Formula, Symmetry, Functional, Lowest zone-center optical phonon frequency (negative if imaginary) [cm^-1]
Sc2TiCu3, "Cmmm, orthorhombic", MACE-MPA-0 (machine-learned potential), 45.22